When Mg2SnSiP4 in I-4, tetragonal is calculated with MACE-MPA-0 (machine-learned potential), the bulk modulus B0 is 77 GPa. When Hf2AlGe4 (hafnium aluminum germanide) in P-4m2, tetragonal is calculated with HSE06, the bulk modulus B0 is 109 GPa.